First-principles data

BaGa (R-3m)
functional: HSE06
calculated band gap: 0.00 eV

Ag2GeTe2Se (Cmc21)
functional: GGA-PBEsol
calculated band gap: 0.00 eV

Y2ZnGa3 (P3m1)
functional: HSEsol+SOC
calculated band gap: 0.00 eV

NaLuPo2 (R-3m), +1.6% [11-20] uniaxial strain
functional: HSE06
calculated band gap: 1.69 eV

L12 FePd3, +4.5% equibiaxial strain in (110)
functional: OFR2
calculated band gap: 0.00 eV
lab value: unstrained FePd3 (Pm-3m): band gap = 0 eV (a metal, no gap)

Sc2AsSe (P4/mmm)
functional: mBEEF
calculated band gap: 0.00 eV

Lu2BiAsO8 (C2), +2.4% equibiaxial strain in (001)
functional: r²SCAN
remark: doubtful: the cells may differ in a second way, such as a distortion that only some of them made, so their differences needn't come from the stated change
calculated band gap: 1.85 eV

BaIr2Ni (R3m)
functional: HSEsol
calculated band gap: 0.00 eV

W2ZnO4 (Fd-3m), -2.25% equibiaxial strain in (111)
functional: rev-vdW-DF2
calculated band gap: 0.00 eV

KLi2AsS4 (I-42m)
functional: HSE06
calculated band gap: 3.04 eV

wurtzite ZnO (P63mc), +1% uniaxial strain along [11-20]
functional: HSE06
calculated band gap: 2.50 eV
lab value: unstrained ZnO (P63mc): band gap = 3.44 eV (0 K, direct)

Pd8Te (I4/mmm), +1% [001] uniaxial strain
functional: HSE06
calculated band gap: 0.00 eV